DFT results

With DFT (r2SCAN), we obtain for aragonite-type PbCO₃ (0 0 1) a surface formation energy of 0.31 J/m².
Calculations on Ti₄ON (01-13) in No. 164 with DFT (r2SCAN) yield a surface formation energy of 1.99 J/m².